r2SCAN+rVV10 predicts that tetragonal (P42/nmc) Hf0.5Zr0.5O2 with uncompensated vacancies on 3.12% of the O sites (clamped to the polar phase's (111) plane at 0% biaxial strain, in its own lowest orientation, one quasi-random Hf16Zr16O62 cell) has a mass density of 8.307 g cm⁻³ and an effective polar phonon wavenumber of 179 cm-1.
PBEsol predicts that Si randomly substituted for W in CW (space group P-6m2) (11.8 per 100 lattice sites, or 24% of the W sites) (remark: some light atoms bonded to each other) has a ρ of 13.0 g cm⁻³ and a ΔV/V0 vs. the defect-free crystal with equal site count (uncertainty ≥ 0.5 percentage points) of -1.2 %.
r2SCAN+rVV10 predicts that HfO2:Ce (12.5 cat%) in the monoclinic P21/c phase (clamped to the polar phase's (001) plane at +2% biaxial strain, in its own lowest orientation, one quasi-random Hf28Ce4O64 cell) has a mass density of 9.617 g cm⁻³ and an effective polar phonon wavenumber of 325 cm-1.
r2SCAN+rVV10 gives wurtzite AlN alloyed with Zn and Zr at 8.33% and 8.33% of the cation sites, respectively ((0001) film at +1% biaxial strain, one quasi-random Al40Zn4Zr4N48 cell) a mass density of 3.738 g cm⁻³, an effective frequency of polar phonons polarised perpendicular to c of 614 cm-1 and an effective frequency of polar phonons polarised along c of 517 cm-1.
r2SCAN+rVV10 gives O-deficient Si-doped monoclinic Hf0.5Zr0.5O2 (P21/c), 3.12% of cations replaced by Si and 1.56% of O sites vacant without charge compensation (stress-free, one quasi-random Zr16Hf15SiO63 cell) a mass density of 7.800 g cm⁻³ and an effective polar phonon wavenumber of 353 cm-1.
r2SCAN+rVV10 predicts that polar orthorhombic (Pca21) ZrO2 with Yb on 18.8% of the cation sites and compensating vacancies on 4.69% of the O sites (stress-free, one quasi-random Zr26Yb6O61 cell) (remark: the polar phase is strongly distorted) has a mass density of 6.616 g cm⁻³ and an effective polar phonon wavenumber of 266 cm-1.
r2SCAN+rVV10 gives tetragonal (P42/nmc) Hf0.5Zr0.5O2 with Ge on 6.25% of the cation sites (clamped to the polar phase's (001) plane at 0% biaxial strain, in its own lowest orientation, one quasi-random Hf15Zr15Ge2O64 cell) (remark: the tetragonal cell is distorted, and is tetragonal only on average) a mass density of 8.088 g cm⁻³ and an effective polar phonon wavenumber of 211 cm-1.
r2SCAN+rVV10 predicts that tetragonal (P42/nmc) Hf0.5Zr0.5O2 with La on 6.25% of the cation sites and F on 3.12% of the anion sites (stress-free, one quasi-random Hf15Zr15La2O62F2 cell) has a mass density of 8.146 g cm⁻³ and an effective polar phonon wavenumber of 183 cm-1.
r2SCAN+rVV10 gives monoclinic P21/c HfO2 with uncompensated V_O on 1.56% of the O sites (clamped to the polar phase's (111) plane at 0% biaxial strain, in its own lowest orientation, Hf32O63 cell) (remark: the monoclinic phase is strongly distorted) a mass density of 9.998 g cm⁻³ and an effective polar phonon wavenumber of 285 cm-1.
r2SCAN+rVV10 predicts that cation-codoped polar orthorhombic HfO2 containing Y (3.12% of cation sites) and Nb (3.12% of cation sites) (stress-free, one quasi-random Hf30YNbO64 cell) has a mass density of 10.248 g cm⁻³ and an effective polar phonon wavenumber of 308 cm-1.
r2SCAN+rVV10 predicts that HfO2 in the tetragonal P42/nmc phase with 6.25% lanthanum and 6.25% niobium substitution on the cation sublattice (clamped to the polar phase's (001) plane at 0% biaxial strain, in its own lowest orientation, one quasi-random Hf28La2Nb2O64 cell) (remark: the tetragonal cell is distorted, and is tetragonal only on average) has a mass density of 9.933 g cm⁻³ and an effective polar phonon wavenumber of 161 cm-1.
r2SCAN+rVV10 gives monoclinic (P21/c) HfO2 with Y on 6.25% of the cation sites and Nb on 6.25% of the cation sites (clamped to the polar phase's (001) plane at 0% biaxial strain, in its own lowest orientation, one quasi-random Hf28Y2Nb2O64 cell) a mass density of 9.689 g cm⁻³ and an effective polar phonon wavenumber of 341 cm-1.
r2SCAN+rVV10 gives polar orthorhombic (Pca21) HfO2 with La on 6.25% of the cation sites and compensating vacancies on 1.56% of the O sites ((001) film at +2% biaxial strain, one quasi-random Hf30La2O63 cell) a mass density of 9.916 g cm⁻³ and an effective polar phonon wavenumber of 274 cm-1.
PBEsol gives amorphous Ta54Si36C10 (a-Ta54Si36C10) (melt-quenched) (remark: a learned potential made the glass) a mass density of 12.1 g cm⁻³.
rev-vdW-DF2 gives solid Al(C14H28NSi3)(Et)2 (C14H28NSi3 has SMILES C[Si](C)(C)[C-]([Si](C)(C)C)[Si](C)(C)c1ccccn1) (molecular crystal, space group P-1, 2 formula units per primitive cell) a density of 1.116 g cm⁻³.
r2SCAN+rVV10 gives polar orthorhombic (Pca21) ZrO2 with Sr on 3.12% of the cation sites and compensating vacancies on 1.56% of the O sites ((111) film at -1% biaxial strain, one quasi-random Zr31SrO63 cell) a mass density of 6.030 g cm⁻³ and an effective polar phonon wavenumber of 308 cm-1.
PBEsol gives Si randomly substituted for Mo in Mo (space group Im-3m) (3.0 per 100 lattice sites) a ρ of 10.3 g cm⁻³ and a ΔV/V0 vs. the defect-free crystal with equal site count (uncertainty ≥ 0.5 percentage points) of -0.6 %.
PBEsol predicts that Si randomly substituted for Ir in Ir (space group Fm-3m) (2.9 per 100 lattice sites) has a ρ of 22.2 g cm⁻³ and a ΔV/V0 vs. the defect-free crystal with equal site count (uncertainty ≥ 0.5 percentage points) of -0.4 %.
r2SCAN+rVV10 predicts that polar orthorhombic (Pca21) Hf0.5Zr0.5O2 with La on 6.25% of the cation sites and compensating vacancies on 1.56% of the O sites ((111) film at 0% biaxial strain, one quasi-random Hf15Zr15La2O63 cell) has a mass density of 8.092 g cm⁻³ and an effective polar phonon wavenumber of 295 cm-1.
r2SCAN+rVV10 predicts that gadolinium–cerium co-doped tetragonal Hf0.5Zr0.5O2 (P42/nmc), on 12.5% and 6.25% of cation sites respectively, with 3.12% of O sites vacant as compensation (stress-free, one quasi-random Hf13Zr13Gd4Ce2O62 cell) (remark: the tetragonal cell is distorted, and is tetragonal only on average; nearer to cubic than to tetragonal) has a mass density of 8.190 g cm⁻³ and an effective polar phonon wavenumber of 266 cm-1.
PBEsol gives Al randomly substituted for Ti in NTi (space group Fm-3m) (5.8 per 100 lattice sites, or 12% of the Ti sites) a ρ of 5.34 g cm⁻³ and a ΔV/V0 vs. the defect-free crystal with equal site count (uncertainty ≥ 0.5 percentage points) of -1.0 %.
r2SCAN+rVV10 gives wz-AlN containing Mg and Zr at overall cation-site fractions of 25% and 25%, with the dopants arranged in unbroken columns along [0001] (stress-free, Al24Mg12Zr12N48 cell) a mass density of 3.910 g cm⁻³, an effective frequency of polar phonons polarised perpendicular to c of 590 cm-1 and an effective frequency of polar phonons polarised along c of 401 cm-1.
PBEsol gives amorphous TiSi2 (a-TiSi2) (melt-quenched) (remark: a learned potential made the glass) a mass density of 3.93 g cm⁻³ and a volume change from the Fddd crystal with as many atoms (uncertain by 0.5 points or more) of 6.3 %.
PBEsol gives randomly placed Al atoms on Y sites in Al2Y (space group Fd-3m) (5.9 per 100 lattice sites, or 18% of the Y sites) a ρ of 3.76 g cm⁻³ and a ΔV/V0 vs. the defect-free crystal with equal site count (uncertainty ≥ 0.5 percentage points) of -2.2 %.
PBEsol on rescaled r2SCAN cells predicts that a-Mo36Si18N46 (without spin) (remark: not checked against measurements; a learned potential made the glass) has a mass density of 6.67 g cm⁻³.
PBEsol gives random vacancies on the Ti sublattice of AlTi3 (space group P63/mmc) (6.2 per 100 lattice sites, or 8% of the Ti sites) a ρ of 4.17 g cm⁻³ and a ΔV/V0 vs. the defect-free crystal with equal site count (uncertainty ≥ 0.5 percentage points) of -2.2 %.
r2SCAN+rVV10 gives t-phase HfO2 (P42/nmc) with 6.25% Al (cation-site basis) and 1.56% compensating O vacancies (O-site basis) (clamped to the polar phase's (111) plane at -2% biaxial strain, in its own lowest orientation, one quasi-random Hf30Al2O63 cell) (remark: the tetragonal cell is distorted, and is tetragonal only on average) a mass density of 10.186 g cm⁻³ and an effective polar phonon wavenumber of 275 cm-1.
PBEsol predicts that antisite disorder in Al3Ti (space group I4/mmm) (D022 structure, long-range order parameter 0.89, where 1 is ordered and 0 random) has a ρ of 3.41 g cm⁻³ and a ΔV/V0 vs. the defect-free crystal with equal site count (uncertainty ≥ 0.5 percentage points) of 0.7 %.
rev-vdW-DF2 predicts that solid Ru(C6H4N)(C5H5) (C6H4N has SMILES [N-]=C=C1C=CC=C1) (molecular crystal, space group P212121, 4 formula units per primitive cell, hypothetical packing copied from the Fe analogue) has a density of 1.926 g cm⁻³, a shortest of the three unit-cell edge lengths of 7.806 Å, an intermediate lattice parameter of 10.621 Å, a largest unit cell dimension of 10.661 Å and a lowest optical phonon frequency at Γ of 39 cm-1.
r2SCAN+rVV10 gives wurtzite AlN alloyed with Ca and Ti at 8.33% and 8.33% of the cation sites, respectively ((0001) film at +3% biaxial strain, one quasi-random Al40Ca4Ti4N48 cell) a mass density of 3.204 g cm⁻³, an effective frequency of polar phonons polarised perpendicular to c of 580 cm-1 and an effective frequency of polar phonons polarised along c of 513 cm-1.
rev-vdW-DF2 gives solid Zn(C7H9N)2(C2H3OS)2 (C7H9N has SMILES Cc1cncc(C)c1, C2H3OS has SMILES CC(=O)[S-]) (molecular crystal, space group P-1, 2 formula units per primitive cell) a density of 1.453 g cm⁻³.
PBEsol gives amorphous VSi2 (melt-quenched) (remark: not fully relaxed; a learned potential made the glass) a mass density of 4.35 g cm⁻³ and a volume change from the P6222 crystal with as many atoms (uncertain by 0.5 points or more) of 9.3 %.